Computed values

| Crystal | Symmetry | Functional | Result |
|---|---|---|---|
| AgAuAl | I4mm, tetragonal | r²SCAN | mean Bader atomic volume of silver 18.2 Å3; mean Bader atomic volume of gold 22.9 Å3; mean Bader atomic volume of aluminum 8.1 Å3 |
| Os2OBr8 | C2/m, monoclinic | r²SCAN+rVV10 | mean Bader atomic volume of osmium 14.3 Å3; mean Bader atomic volume of oxygen 12.5 Å3; mean Bader atomic volume of bromine 33.9 Å3 |
| Ba2CoInO5 | P21 | r²SCAN+U | mean Bader atomic volume of barium 22.7 Å3; mean Bader atomic volume of cobalt 10.0 Å3; mean Bader atomic volume of indium 12.4 Å3; mean Bader atomic volume of oxygen 14.8 Å3 |
| Ba2Co(SeO3)2Cl2 | Pnnm, orthorhombic | r²SCAN+U | mean Bader atomic volume of barium 24.2 Å3; mean Bader atomic volume of cobalt 9.8 Å3; mean Bader atomic volume of selenium 15.8 Å3; mean Bader atomic volume of chlorine 28.4 Å3; mean Bader atomic volume of oxygen 14.3 Å3 |
| KGe2Cl5 | I4/mcm, tetragonal | r²SCAN+rVV10 | mean Bader atomic volume of potassium 20.6 Å3; mean Bader atomic volume of germanium 18.0 Å3; mean Bader atomic volume of chlorine 29.4 Å3 |
| C8H15ClN4O3 | P-1, triclinic | r²SCAN+rVV10 | mean Bader atomic volume of carbon 8.9 Å3; mean Bader atomic volume of hydrogen 4.0 Å3; mean Bader atomic volume of oxygen 17.9 Å3; mean Bader atomic volume of nitrogen 13.5 Å3; mean Bader atomic volume of chlorine 33.7 Å3 |
| PtCr2Te6 | P-31m, trigonal | r²SCAN+rVV10 | mean Bader atomic volume of platinum 20.6 Å3; mean Bader atomic volume of chromium 12.1 Å3; mean Bader atomic volume of tellurium 31.6 Å3 |
| TiVInC | P-3m1, trigonal | r²SCAN | mean Bader atomic volume of titanium 10.0 Å3; mean Bader atomic volume of vanadium 10.2 Å3; mean Bader atomic volume of indium 23.8 Å3; mean Bader atomic volume of carbon 12.5 Å3 |
| La3IrBr3 | I4_132, cubic | r²SCAN+rVV10 | mean Bader atomic volume of lanthanum 23.7 Å3; mean Bader atomic volume of iridium 35.1 Å3; mean Bader atomic volume of bromine 38.2 Å3 |
| Ca5Au2Ge2 | Cmce, orthorhombic | r²SCAN | mean Bader atomic volume of calcium 15.1 Å3; mean Bader atomic volume of gold 42.0 Å3; mean Bader atomic volume of germanium 38.1 Å3 |
| zirconium(IV) fluoride | P4_2/m, tetragonal | r²SCAN | mean Bader atomic volume of zirconium 9.2 Å3; mean Bader atomic volume of fluorine 12.6 Å3 |
| Ca3Cr3(PO4)4 | P-1, triclinic | r²SCAN+U | mean Bader atomic volume of calcium 12.3 Å3; mean Bader atomic volume of chromium 11.7 Å3; mean Bader atomic volume of phosphorus 2.8 Å3; mean Bader atomic volume of oxygen 15.4 Å3 |